DFT results

At the r²SCAN+rVV10 level, the ligand transfer F* + SOCl2 → Cl* + SOFCl, which hands Cl to a top In atom (originally bonded to 6 F) on InF3 (01-12) (1.17 nm² cell) shows a length of the newly formed Cl-In bond in the product of 2.55 Å.